DFT results

Mn3Fe3SnGe (P-6m2), at 5 GPa by LDA -> net spin moment 1.24 μB per atom
Ir3VO8 (Cmmm, No. 65) by revTPSS -> net spin moment 0.05 μB per atom
Cs2Co3HfF12 (R-3m, No. 166) by PBE+U -> net spin moment 0.17 μB per atom
SrCaMn2O6 (P4/mmm) by PBE (remark: not the ground state) -> net spin moment 0.60 μB per atom